RPBE at r2SCAN's lattice gives the complex formed by a carbon self-interstitial and oxygen at an interstitial site in 4H-SiC (4H polytype, charge +1, Cs symmetry, local vibrational mode: the 3rd highest of 4) a ν_harm of 1028 cm^-1.
r2SCAN+rVV10 predicts that the band of the symmetric N-H stretch of weakly hydrogen-bonded NH2 bonded to Si (the higher in wavenumber of 2 such; 4 modes per cell) on α-cristobalite SiO2(101) at a coverage of 4.9 NH2 nm⁻² (lateral cell size 1.6 nm²) (remark: such values missed their lab check in r2SCAN+rVV10; one of several forms of this termination) has an ω_harm (intensity-weighted mean) of 3465 cm^-1 and a harmonic wavenumber ν̃ of the deuterated analogue (D instead of H) of 2512 cm^-1.
DFT-r2SCAN gives the complex formed by substitutional silicon on the gallium site and substitutional silicon on the gallium site in ZnGaInO4 [P2/m, monoclinic] (Ga and Zn ordered in rows, charge +2, Ci but nearly C2h symmetry, local vibrational mode: the 6th highest of 8) (remark: its lab check passed, but had no case like this) a ν_harm of 827 cm^-1 and a harmonic frequency with ³⁰Si replacing ²⁸Si at both Si sites of the defect of 820 cm^-1.
DFT-r2SCAN predicts that the complex formed by hydrogen at an interstitial site and hydrogen at an interstitial site in theta-Al2O3 (charge 0, Cs symmetry, local vibrational mode: the 4th highest of 5, mainly a rattling of the whole H2 molecule) has a ν_harm of 1030 cm^-1.
r2SCAN+rVV10 predicts that the band of the N-H stretch of hydrogen-bonded NH bonded to Hf and Si (one mode per cell) at the reacting site after the step N-H* + Hf(MeCp)2Me(OMe) → N-Hf(MeCp)2(OMe)* + CH4 on β-Si3N4(0001) with surface densities of 6.0 nm⁻² for NH2 and 6.0 nm⁻² for NH (lateral cell size 1.5 nm²) (remark: such values missed their lab check in r2SCAN+rVV10; the product may have lower forms) has a ν̃_harm of 3312 cm^-1 and a harmonic wavenumber ν̃ of the deuterated analogue (D instead of H) of 2416 cm^-1.
DFT-PBEsol predicts that the band of the antisymmetric N-C stretch of CH3 bonded to N (mixed with the rock of CH3 bonded to N; 2 modes per cell) at the reacting site after the step Si-H* + HfCp(NMe2)3 → Si-Hf(C5H5)(NMe2)2* + HNMe2 on hydrogen-terminated silicon (100)-(2×1) with one hydrogen atom at each end of every dimer (lateral cell size 1.2 nm²) (remark: the product may have lower forms) has an ω_harm (intensity-weighted mean) of 1172 cm^-1.
PBEsol at r2SCAN's lattice predicts that the complex formed by substitutional aluminum on the hafnium site and hydrogen at an interstitial site in ZrHfO4 [Pc, monoclinic] (polar orthorhombic phase, Hf and Zr in alternate (001) planes, charge -2, C1 symmetry, local vibrational mode: the 3rd highest of 3) has an ω_harm (96-site cell, 1 k-point) of 1036 cm^-1.
DFT-PBEsol gives the band of the bend of GeH bonded to three Ge (2 modes per cell) at the reacting site before the step SiH4(g) → SiH3* + H* (at two bonded surface atoms (bare Ge and bare Ge)) on otherwise H-saturated Ge(110) surface (lateral cell size 1.4 nm²) an ω_harm (intensity-weighted mean) of 545 cm^-1.
rev-vdW-DF2 predicts that the band of the symmetric C-H stretch of CH3 bonded to three Ru (one mode per cell) at the reacting site before the step Me* + H* → CH4 (earlier: CH4 dissociates at a bond to H) on clean Ru(0001) (lateral cell size 1.0 nm²) (remark: such values missed their lab check in r2SCAN+rVV10) has a ν̃_harm of 2658 cm^-1.
ωB97X-D3(BJ) gives gaseous V(O)H⁻ (quartet, anion of: hydridooxovanadium) a mode 1 harmonic frequency (3 modes sorted low to high) of 398 cm^-1, a mode 2 harmonic frequency (3 modes sorted low to high) of 961 cm^-1 and a mode 3 harmonic frequency (3 modes sorted low to high) of 1380 cm^-1.
ωB97X-D3(BJ) predicts that gaseous H2NO⁺ (singlet, cation of: aminoxyl radical) has a mode 1 harmonic frequency (6 modes sorted low to high) of 1222 cm^-1, a mode 2 harmonic frequency (6 modes sorted low to high) of 1385 cm^-1, a mode 3 harmonic frequency (6 modes sorted low to high) of 1673 cm^-1, a mode 4 harmonic frequency (6 modes sorted low to high) of 1873 cm^-1, a mode 5 harmonic frequency (6 modes sorted low to high) of 3167 cm^-1 and a mode 6 harmonic frequency (6 modes sorted low to high) of 3297 cm^-1.
DFT-r2SCAN gives the complex formed by substitutional silicon on the indium site and a vacancy on the indium sublattice in InP (charge -2, Cs symmetry, local vibrational mode: the 3rd highest of 6 found about its light atoms) (remark: further local modes may be missing) a ν_harm of 387 cm^-1, an ω_harm (64-site cell, 1 k-point) of 390 cm^-1 and a harmonic LVM frequency ω with ³⁰Si instead of ²⁸Si as the defect Si atom of 379 cm^-1.
PBEsol at r2SCAN's lattice predicts that the complex formed by substitutional aluminum on the zinc site and substitutional nitrogen on the oxygen site in ZnO (charge 0, Cs symmetry, local vibrational mode: the 3rd highest of 9) (remark: its lab check passed, but had no case like this) has a ν_harm of 629 cm^-1.
DFT-r2SCAN predicts that interstitial H next to interstitial H in Cu2O [Pn-3m] (charge 0, C1 symmetry, local vibrational mode: the 6th highest of 6 found about its light atoms, mostly of atoms other than the defect's H and H, in a phonon gap) (remark: its lab check passed, but had no case like this; the structure may be metastable in r2SCAN; the defect has a further local mode, which wasn't calculated) has a ν_harm of 392 cm^-1, a wavenumber ν̃ in the harmonic approximation for ²H on both H sites of the defect of 377 cm^-1 and a ¹⁸O-labelled mode wavenumber in the harmonic approximation (label replacing one ¹⁶O at 0.98 Å from the H of the defect) of 381 cm^-1.
ωB97X-D3(BJ) predicts that gaseous AuF2⁻ (singlet, anion of: gold difluoride) has a mode 1 harmonic frequency (4 modes sorted low to high) of 173 cm^-1, a mode 2 harmonic frequency (4 modes sorted low to high) of 174 cm^-1, a mode 3 harmonic frequency (4 modes sorted low to high) of 489 cm^-1 and a mode 4 harmonic frequency (4 modes sorted low to high) of 524 cm^-1.
DFT-r2SCAN predicts that the complex formed by substitutional nitrogen on the oxygen site and a vacancy on the indium sublattice in cubic In2O3 (charge +2, C1 symmetry, local vibrational mode: the 3rd highest of 3 found about its light atoms) (remark: its lab check passed, but had no case like this; the defect has a further local mode, which wasn't calculated) has a ν_harm of 817 cm^-1 and a harmonic frequency ω with nitrogen-15 substituted for the defect's nitrogen-14 atom of 812 cm^-1.
DFT-PBEsol gives the complex formed by substitutional phosphorus on the sulfur site and hydrogen at an interstitial site in 2H-MoS2 [P6_3/mmc, hexagonal] (2H polytype, at the measured lattice, charge 0, C3v symmetry, local vibrational mode: the 2nd highest of 2, a bend or wag of H across its bond to P, 2-fold degenerate) a ν_harm of 562 cm^-1.
ωB97X-D3(BJ) gives gaseous PtS2 (name: platinum disulfide) a mode 1 harmonic frequency (3 modes sorted low to high) of 49 cm^-1, a mode 2 harmonic frequency (3 modes sorted low to high) of 468 cm^-1 and a mode 3 harmonic frequency (3 modes sorted low to high) of 494 cm^-1.
HSE06 at r2SCAN's lattice predicts that the complex formed by substitutional nitrogen on the oxygen site and substitutional nitrogen on the oxygen site in baddeleyite-type HfO2 (charge +2, at a 3-fold site of O, C1 symmetry, local vibrational mode: the only one, mainly a stretch of N-N) (remark: its lab check passed, but had no case like this; the ground state's spin is unsure) has a ν_harm of 1512 cm^-1.
RPBE at r2SCAN's lattice predicts that the complex formed by substitutional beryllium on the gallium site and hydrogen at an interstitial site in monoclinic Ga2O3 (charge 0, at a 4-fold site of Ga, Cs symmetry, local vibrational mode: the 2nd highest of 3, a bend or wag of H across its bond to O) has a ν_harm of 959 cm^-1.
HSE06 at r2SCAN's lattice predicts that the complex formed by substitutional fluorine on the oxygen site and substitutional titanium on the hafnium site in hafnon (HfSiO4) (charge +1, Cs symmetry, local vibrational mode: the only one, mainly a stretch of Si-F, in a phonon gap) (remark: its lab check passed, but had no case like this) has a ν_harm of 747 cm^-1.
ωB97X-D3(BJ) predicts that gaseous GeHI⁺ (doublet, cation of: iodogermylene) has a mode 1 harmonic frequency (3 modes sorted low to high) of 308 cm^-1, a mode 2 harmonic frequency (3 modes sorted low to high) of 532 cm^-1 and a mode 3 harmonic frequency (3 modes sorted low to high) of 2001 cm^-1.
DFT-r2SCAN predicts that the complex formed by substitutional silicon on the gallium site and hydrogen at an interstitial site in CuAu-I ordered GaInAs2 (In and Ga in alternate (001) planes (the real alloy is mostly random), charge 0, Cs symmetry, local vibrational mode: the highest of 5, mainly a stretch of Si-H) has a ν_harm of 1946 cm^-1, an ω_harm (64-site cell, 1 k-point) of 1952 cm^-1, an ω_harm (defect H → D) of 1397 cm^-1 and a harmonic LVM frequency ω with ³⁰Si instead of ²⁸Si as the defect Si atom of 1945 cm^-1.